DFT results

At the HSE06 level, Tb(CN2)F (Cmcm, #63) (remark: 4f levels left out) shows a computed minimum direct band gap of 4.06 eV. According to r2SCAN, Sc4PtGe3 (Pmm2, #25) has a median-to-maximum ratio of the plasma frequencies along the three principal axes of 0.84, a total solar absorptance of a smooth, flat surface of 47 %, a luminous transmittance in daylight (10 nm film) of 31 %, a plasmonic figure of merit −ε′/ε″ at 633 nm of 0.02, a reflectivity R(λ = 633 nm) of 52 % and a 633 nm reflectivity contrast between light polarizations of 5 points. According to r²SCAN+rVV10, CdZnSeS (R3m, #160) has a r2SCAN-BTE κl ∥ a at 300 K of 5.13 W/(m K), a κ_lat,b (300 K, BTE, r2SCAN) of 5.13 W/(m K), a lattice thermal conductivity along the c axis at 300 K (BTE, r2SCAN) of 5.58 W/(m K), a phonon MFP at 50% of cumulative κL at 300 K from the Boltzmann transport equation with r2SCAN of 90.1 nm, an isotopically pure average lattice thermal conductivity at 300 K (r2SCAN, BTE) of 5.38 W/(m K) and a relative weight of four-phonon processes in the scattering of heat-conducting phonons at 300 K (r2SCAN Boltzmann transport) of 23.2 %. According to r²SCAN+rVV10, PbY2Te4 (P2/m, #10) has a V/N of 35 Å3/atom. At the Ziman's formula (on r²SCAN's electron-phonon coupling, with PBEsol's spin-orbit correction) level, WRu4Ga3 (Im-3m, #229) (spin-orbit: if heavy) shows a temperature coefficient of the phonon-limited resistivity at 300 K (r2SCAN, with any spin-orbit correction) of 0.366 % per K. According to linear response in PBEsol, InZr3N2 (P6_3/mmc, #194) has an electron-phonon coupling constant λ of 0.66. At the r2SCAN level, the (210) surface of cherepanovite (rhodium monoarsenide) shows a workfunction of 5.0 eV. At the r2SCAN level, Zr5Sn3N (P6_3/mcm, #193) shows a ΔHf of -1.0 eV atom⁻¹. At the PBEsol level, cubic CaAuBi shows a K0 of 60 GPa. According to r2SCAN, the (001) surface of Sc2BiO (P4/nmm) has a specific surface energy of 0.5 J/m^2. At the r2SCAN level, NaSi2N3 (Cmc2_1, #36) shows a r2SCAN-BTE κl ∥ a at 300 K of 34.08 W/(m K), a κ_lat,b (300 K, BTE, r2SCAN) of 39.93 W/(m K), a lattice thermal conductivity along the c axis at 300 K (BTE, r2SCAN) of 42.19 W/(m K), a phonon MFP at 50% of cumulative κL at 300 K from the Boltzmann transport equation with r2SCAN of 188.5 nm, an isotopically pure average lattice thermal conductivity at 300 K (r2SCAN, BTE) of 38.95 W/(m K) and a relative weight of four-phonon processes in the scattering of heat-conducting phonons at 300 K (r2SCAN Boltzmann transport) of 5.5 %. At the r2SCAN level, the (001) Sr2Sn surface (Pnma, #62) shows an ionization energy of 2.6 eV. At the r²SCAN+rVV10 level, MnNi6As (P4/mmm, #123) shows a median-to-maximum ratio of the plasma frequencies along the three principal axes of 0.97, a total solar absorptance of a smooth, flat surface of 36 %, a luminous transmittance in daylight (10 nm film) of 17 %, a plasmonic figure of merit −ε′/ε″ at 1550 nm of 0.00, a reflectivity R(λ = 1550 nm) of 66 % and a 1550 nm reflectivity contrast between light polarizations of 4 points. At the r²SCAN's bands fitted to HSE06's (with spin-orbit coupling) level, Y3GaO6 (Cmc2_1, #36) shows an energy gap Eg of the band structure used, at the HSE06+SOC level of 5.48 eV. At the LDA level, AsTeS3 (P2_1/m, #11) shows a V/N of 22 Å3/atom. At the r²SCAN's bands fitted to HSE06's (with spin-orbit coupling) level, Ag2ZnSiTe4 (I-42m) shows an energy gap Eg of the band structure used, at the HSE06+SOC level of 0.75 eV. At the HSE06 level, Mg5VO6 (C2/m, #12) shows a computed energy band gap of 3.2 eV. At the AMSET without the carriers' screening of phonons (r²SCAN's bands fitted to HSE06's, with spin-orbit coupling) level, CuAl3As2Se2 (P-4m2, #115) shows a relative contribution of polar optical phonons to electron scattering in the pure crystal at 600 K of 94 %, an AMSET n-type PF_best/PF_worst at 600 K and the optimal doping for the best axis of 1.5, a maximum n-type power factor along the best axis at 600 K (AMSET) of 28.2 μW/(cm K²), a σ (AMSET, ne = 10¹⁹ cm⁻³, T = 600 K) of 70 S/cm and an AMSET carrier mobility at an n-type doping level of 10¹⁹ cm⁻³ and T = 600 K of 44 cm2/V·s. According to optB86b-vdW, half-Heusler ZrPtSn has a computed energy band gap of 1.0 eV. At the HSE06 level, Y4O4S3 (Cm, #8) shows a total magnetic moment per atom of 0.0 μB/atom. At the r2SCAN level, YMg2In3 (Cmmm, #65) shows a volumetric mass density of 5.66 g/cm^3, a signed distance to the hull of all other phases (positive above) of 15 meV/atom, an atomization energy per atom of 2.83 eV atom⁻¹ and an electronic density of states at the Fermi level N(EF) of 0.38 per eV per atom. At the r²SCAN+rVV10 level, the (110) SrPtAs surface (P2_13, #198) shows a workfunction of 2.5 eV. According to r²SCAN+rVV10, La4SnBi2 (I-42d, #122) has a ΔHf of -1.1 eV atom⁻¹. According to r²SCAN+rVV10, Bi2Sn4Se7 (C2/m, #12) has a ΔHf of -0.4 eV atom⁻¹. According to r2SCAN, ZrTa2N (P4/nmm, #129) has a room-temperature resistivity of 33 μΩ cm. According to r²SCAN+rVV10, BaSn2O3 (C2/c) has a total magnetic moment per atom of 0.0 μB/atom. At the r²SCAN+rVV10 level, SrGeN (P4/nmm, #129) shows a shear modulus μ of 32 GPa and a Young's modulus of 83 GPa. According to r2SCAN, Mn6Co5Ge (Cmmm, #65) has a K0 of 108 GPa. At the optB86b-vdW level, zirconium monoboride (ZrB) (R-3m, #166) shows a ΔHf of -0.7 eV atom⁻¹. At the HSE06 level, Cu2MgGeTe4 (I-42m) shows a computed minimum direct band gap of 0.91 eV. At the r²SCAN+U level, SrCr3(P2O7)2 (P2_1/c, #14) shows a volumetric mass density of 3.60 g/cm^3 and a signed distance to the hull of all other phases (positive above) of 42 meV/atom. According to r²SCAN, from the elastic constants, Sc5Co4Ag (P4/mmm, #123) has a longitudinal elastic wave velocity of the polycrystalline aggregate of 5.45 km s⁻¹, a polycrystalline transverse sound velocity of 3.14 km s⁻¹ and an elastic Debye temperature of 409 K.